{"formula": "TiTaSb", "sg": "I4/mmm", "xc": "r2SCAN", "atomic volume [Å3/atom]": 19}
{"formula": "Sm2Ga2Te", "sg": "R-3m", "case": "(0001) surface", "xc": "r2SCAN+rVV10", "vacuum work function [eV]": 4.8}